Simulation summary

Calculations on m-HfO2 (space group P21/c) with substitutional Ta at 6.25% of cation sites and N at 3.12% of anion sites (fully relaxed, single Hf30Ta2O62N2 SQS) with r2SCAN+rVV10 (remark: not checked against measurements) yield a shortest edge of the pseudocubic cell of 5.085 Å, a middle edge of the pseudocubic cell of 5.169 Å and a longest edge of the pseudocubic cell of 5.268 Å.

With LDA, we obtain for (Al,Si):ZrO2, tetragonal P42/nmc, 6.25% Al plus 3.12% Si cation-site substitution with compensating vacancies on 1.56% of O sites (fully relaxed, single Zr29Al2SiO63 SQS) (remark: not checked against measurements) a shortest edge of the pseudocubic cell of 5.017 Å, a middle edge of the pseudocubic cell of 5.041 Å and a longest edge of the pseudocubic cell of 5.075 Å.

Calculations on the monoclinic polymorph of Hf0.5Zr0.5O2 (space group P21/c) (fully relaxed, single Hf16Zr16O64 SQS) with PBEsol yield a shortest edge of the pseudocubic cell of 5.112 Å, a middle edge of the pseudocubic cell of 5.194 Å and a longest edge of the pseudocubic cell of 5.283 Å.

With r²SCAN, we obtain for P21/c HfO2 with 6.25% of the cations replaced by Si (epitaxially strained to the (001) plane of the polar phase at -3% biaxial strain, in its own lowest-energy orientation, single Hf30Si2O64 SQS) (remark: not checked against measurements) a shortest edge of the pseudocubic cell of 4.847 Å, a middle edge of the pseudocubic cell of 5.139 Å and a longest edge of the pseudocubic cell of 5.387 Å.

Calculations on Be-doped, O-deficient tetragonal ZrO2 (P42/nmc) with Be on 3.12% of cation sites and compensating vacancies on 1.56% of O sites (epitaxially strained to the (111) plane of the polar phase at +2% biaxial strain, in its own lowest-energy orientation, single Zr31BeO63 SQS) with r²SCAN (remark: not checked against measurements; the tetragonal cell is distorted, and is tetragonal only on average) yield a shortest edge of the pseudocubic cell of 5.120 Å, a middle edge of the pseudocubic cell of 5.124 Å and a longest edge of the pseudocubic cell of 5.252 Å.

Calculations on gadolinium-doped ZrO2 in the polar Pca2_1 phase, Gd on 6.25% of cation sites with compensating V_O on 1.56% of O sites (epitaxially strained to the (111) plane of the polar phase at -2% biaxial strain, in its own lowest-energy orientation, single Zr30Gd2O63 SQS) with PBEsol (remark: not checked against measurements; the best-oriented polar phase is strongly distorted) yield a shortest edge of the pseudocubic cell of 5.076 Å, a middle edge of the pseudocubic cell of 5.122 Å and a longest edge of the pseudocubic cell of 5.177 Å.

With r²SCAN, we obtain for Sr-doped, O-deficient tetragonal HfO2 (P42/nmc) with Sr on 3.12% of cation sites and compensating vacancies on 1.56% of O sites (epitaxially strained to the (111) plane of the polar phase at +2% biaxial strain, in its own lowest-energy orientation, single Hf31SrO63 SQS) (remark: not checked against measurements; the tetragonal cell is distorted, and is tetragonal only on average) a shortest edge of the pseudocubic cell of 5.099 Å, a middle edge of the pseudocubic cell of 5.114 Å and a longest edge of the pseudocubic cell of 5.240 Å.

Calculations on Hf0.5Zr0.5O2:In,Ta (12.5 and 12.5 cat%, respectively) in the monoclinic P21/c phase (fully relaxed, single Hf12Zr12In4Ta4O64 SQS) with r²SCAN (remark: not checked against measurements) yield a shortest edge of the pseudocubic cell of 5.124 Å, a middle edge of the pseudocubic cell of 5.187 Å and a longest edge of the pseudocubic cell of 5.312 Å.